Computed values

## CuGaSe2, doped with 10^20.7 cm⁻³ Zn, grown at 950 °C with anion share 1 and copper share 1
VASP (PBEsol with hybrid band edges) results
log10 of the hole concentration in cm⁻³: 18.51
acceptor transition level relative to the VBM: 0.0408 eV
base-10 logarithm of the compensating charge per cubic centimeter: 20.64
dopant supersaturation: -0.318 eV